Simulation summary

r2SCAN+D3(BJ)-ATM gives Cu1 In2 S2 Se2 (#5) a density of electronic states g(E) within roughly 0.4 eV on either side of the Fermi level of 0.664 states/eV per atom.
DFT-r2SCAN gives antimony-site tin in S1 Sb2 Y3 (#164) (1/8 substitution) a density of electronic states g(E) within roughly 0.4 eV on either side of the Fermi level of 0.263 states/eV per atom.